First-principles data

With MS0, we obtain for a freestanding sheet of ZrSnSSe₃ (Pm, monoclinic) (layer count 2) (remark: doubtful) an ionization energy of 6.2 eV.